| crystal | system | theory | remark | result |
|---|---|---|---|---|
| amorphous silicon aluminum oxynitride (Si$_{0.79}$Al$_{0.21}$O$_{1.548}$N$_{0.231}$) | - | r2SCAN+rVV10 | a learned potential made the glass; the cells have voids | density d 2.49 g/cm^3 |
| Fe$_{0.39}$Co$_{0.34}$B$_{0.27}$ amorphous alloy | - | DFT (r2SCAN) | a learned potential made the glass; this method failed its lab check | lattice thermal conductivity at 300 K 0.87 W m-1 K-1 |
| glassy SiO₂–TiO₂–Nb₂O₅ (43.8 mol% SiO₂, 37.9 mol% TiO₂, 18.3 mol% Nb₂O₅) | - | r2SCAN+rVV10 | a learned potential made the glass | density d 3.43 g/cm^3 |
| a-Ta$_{0.55}$Si$_{0.45}$O$_{2.27}$ | - | r2SCAN+rVV10 | a learned potential made the glass; this method failed its lab check; its conductivities tend to be low | k$_{AF}$ (T = 300 K) 0.620 W m-1 K-1; thermal diffusivity D at T = 300 K 0.319 mm²/s |
| a-Te$_{0.7}$Ge$_{0.22}$Se$_{0.08}$ | - | r2SCAN with HSE06's shift | a learned potential made the glass | refractive index at 1550 nm 4.279 |
| a-Si$_{0.44}$B$_{0.37}$P$_{0.19}$O$_{1.91}$ | - | DFT (r2SCAN) | a learned potential made the glass | dielectric constant κ (static) 3.812 |
| a-Te$_{0.68}$Ge$_{0.24}$Sb$_{0.08}$ | - | r2SCAN+rVV10 | a learned potential made the glass; this method failed its lab check; its conductivities tend to be low | 600 K thermal conductivity by the Allen-Feldman (AF) method 0.132 W m-1 K-1 |
| a-Zn$_{0.46}$In$_{0.39}$Hf$_{0.15}$O$_{1.34}$ | - | r2SCAN with HSE06's shift | a learned potential made the glass | refractive index at 633 nm 2.087 |
| a-Si$_{0.67}$La$_{0.33}$O$_{1.83}$ | - | r2SCAN+rVV10 | a learned potential made the glass | volumetric mass density 3.910 g/cm^3; tensile modulus 73.095 GPa; mean cationic coordination number ⟨CN⟩ 5.051; avg. bond length 2.049 Å; formation energy per atom -3.262 eV atom⁻¹ |
| amorphous N42W41Si17 | - | DFT (r2SCAN) | a learned potential made the glass | harmonic heat capacity at 100 K 0.104 J g⁻¹ K⁻¹; harmonic heat capacity at 150 K 0.145 J g⁻¹ K⁻¹; harmonic heat capacity at 200 K 0.177 J g⁻¹ K⁻¹; harmonic heat capacity at 250 K 0.201 J g⁻¹ K⁻¹; harmonic heat capacity at 300 K 0.219 J g⁻¹ K⁻¹; harmonic heat capacity at 400 K 0.243 J g⁻¹ K⁻¹ |
| a-Si$_{0.47}$N$_{0.43}$O$_{0.1}$ (2.877 g/cm3) | - | r2SCAN+rVV10 | a learned potential made the glass | optical dielectric constant 5.02; static dielectric constant κ 9.78 |
| amorphous Hf48Sr22Al20Ba10 oxide | - | r2SCAN+rVV10 | a learned potential made the glass | harmonic heat capacity at 500 K 0.386 J g⁻¹ K⁻¹; harmonic heat capacity at 600 K 0.399 J g⁻¹ K⁻¹ |
| a-Zr-N-Ir (40 at.% N and 10 at.% Ir, balance Zr) | - | DFT (r2SCAN) | a learned potential made the glass | density d 7.68 g/cm^3 |
| amorphous Hf61Zr21La18 oxide | - | r2SCAN+rVV10 | a learned potential made the glass | density d 7.99 g/cm^3 |
| amorphous Ni51Ta49 | - | DFT (r2SCAN) | a learned potential made the glass | harmonic heat capacity at 100 K 0.137 J g⁻¹ K⁻¹; harmonic heat capacity at 150 K 0.170 J g⁻¹ K⁻¹; harmonic heat capacity at 200 K 0.186 J g⁻¹ K⁻¹; harmonic heat capacity at 250 K 0.194 J g⁻¹ K⁻¹; harmonic heat capacity at 300 K 0.198 J g⁻¹ K⁻¹; harmonic heat capacity at 400 K 0.203 J g⁻¹ K⁻¹ |
| a-Si$_{0.39}$Bi$_{0.33}$Pb$_{0.28}$O$_{1.56}$ | - | r2SCAN+rVV10 | a learned potential made the glass; this method failed its lab check; its conductivities tend to be low | 600 K thermal conductivity by the Allen-Feldman (AF) method 0.473 W m-1 K-1 |
| a-S$_{0.55}$Sb$_{0.19}$Te$_{0.18}$Ge$_{0.08}$ | - | r2SCAN+rVV10 | a learned potential made the glass; this method failed its lab check; its conductivities tend to be low | k$_{AF}$ (T = 300 K) 0.165 W m-1 K-1; thermal diffusivity D at T = 300 K 0.125 mm²/s |
| a-In$_{0.71}$Sn$_{0.18}$Al$_{0.11}$O$_{1.59}$ | - | r2SCAN+rVV10 | a learned potential made the glass; this method failed its lab check; its conductivities tend to be low | k$_{AF}$ (T = 300 K) 0.777 W m-1 K-1; thermal diffusivity D at T = 300 K 0.315 mm²/s |
| a-S$_{0.72}$As$_{0.19}$Ge$_{0.09}$ | - | r2SCAN+rVV10 | a learned potential made the glass; this method failed its lab check; its conductivities tend to be low | 600 K thermal conductivity by the Allen-Feldman (AF) method 0.176 W m-1 K-1 |
| a-Se$_{0.52}$Ge$_{0.26}$As$_{0.17}$Ga$_{0.05}$ | - | r2SCAN with HSE06's shift | a learned potential made the glass; this method failed a lab check: Tauc gap, between like materials | calculated E$_{Tauc}$ 1.278 eV |
| a-Se$_{0.69}$Ge$_{0.26}$Sn$_{0.05}$ | - | r2SCAN+rVV10 | a learned potential made the glass; its conductivities tend to be high | Cahill-Pohl minimum thermal conductivity at 300 K 0.26 W m-1 K-1; high-temperature amorphous limit of thermal conductivity (Cahill–Pohl) 0.27 W m-1 K-1; v$_L$ 2.22 km/s; transverse sound velocity v$_t$ 1.22 km/s |
| amorphous Si68H20N12 at 2.341 g/cm³ | - | r2SCAN+rVV10 | a learned potential made the glass | harmonic heat capacity at 100 K 0.287 J g⁻¹ K⁻¹; harmonic heat capacity at 150 K 0.455 J g⁻¹ K⁻¹; harmonic heat capacity at 200 K 0.593 J g⁻¹ K⁻¹; harmonic heat capacity at 250 K 0.699 J g⁻¹ K⁻¹; harmonic heat capacity at 300 K 0.781 J g⁻¹ K⁻¹; harmonic heat capacity at 400 K 0.892 J g⁻¹ K⁻¹ |
| amorphous Fe55B20Co20Ta5 | - | DFT (r2SCAN) | a learned potential made the glass; this method failed its lab check | lattice thermal conductivity at 300 K 0.82 W m-1 K-1 |
| a-BCNH (atomic ratio B:C:N:H = 47:7:41:5, 2.951 g/cm3) | - | r2SCAN+rVV10 | a learned potential made the glass | harmonic heat capacity at 500 K 1.36 J g⁻¹ K⁻¹; harmonic heat capacity at 600 K 1.53 J g⁻¹ K⁻¹ |
| a-Sb$_{0.57}$Se$_{0.3}$Te$_{0.13}$ | - | r2SCAN with HSE06's shift | a learned potential made the glass; this method failed a lab check: Tauc gap, between like materials | calculated E$_{Tauc}$ 0.476 eV |
| amorphous Sn29In28Al25Zn18 oxide | - | r2SCAN+rVV10 | a learned potential made the glass | harmonic heat capacity at 500 K 0.513 J g⁻¹ K⁻¹; harmonic heat capacity at 600 K 0.531 J g⁻¹ K⁻¹ |
| amorphous Al3O3N | P on Al's site, mean over sites | hybrid DFT (HSE06) | this method failed its lab check in oxides; a learned potential made the glass | Anderson effective correlation energy U for the +1 charge state -1.49 eV; Anderson effective correlation energy U for the 0 charge state 2.48 eV |
| a-SiCNH (atomic ratio Si:C:N:H = 20:56:10:14, 1.980 g/cm3) | - | r2SCAN+rVV10 | a learned potential made the glass | tensile modulus 125.754 GPa; average CN 3.301; avg. bond length 1.670 Å; formation energy per atom 0.191 eV atom⁻¹; p -2.457 GPa |
| glassy HfO₂–Al₂O₃ (68.4 mol% HfO₂, 31.6 mol% Al₂O₃) | - | r2SCAN+rVV10 | a learned potential made the glass | harmonic heat capacity at 500 K 0.446 J g⁻¹ K⁻¹; harmonic heat capacity at 600 K 0.465 J g⁻¹ K⁻¹ |
| amorphous Si60C27N13 at 2.200 g/cm³ | - | r2SCAN+rVV10 | a learned potential made the glass | hydrostatic pressure -6.4 GPa |
| a-Al$_{0.51}$La$_{0.33}$Ta$_{0.16}$O$_{1.66}$ | - | r2SCAN+rVV10 | a learned potential made the glass | optical dielectric constant 3.56; static dielectric constant κ 15.6 |
| amorphous Hf74Si19Al7 oxynitride with 48% N | - | r2SCAN+rVV10 | a learned potential made the glass; this method failed its lab check; its conductivities tend to be low | 100 K thermal conductivity by the Allen-Feldman (AF) method 0.350 W m-1 K-1; 150 K thermal conductivity by the Allen-Feldman (AF) method 0.480 W m-1 K-1; 200 K thermal conductivity by the Allen-Feldman (AF) method 0.586 W m-1 K-1; 250 K thermal conductivity by the Allen-Feldman (AF) method 0.667 W m-1 K-1; 400 K thermal conductivity by the Allen-Feldman (AF) method 0.808 W m-1 K-1; 500 K thermal conductivity by the Allen-Feldman (AF) method 0.855 W m-1 K-1 |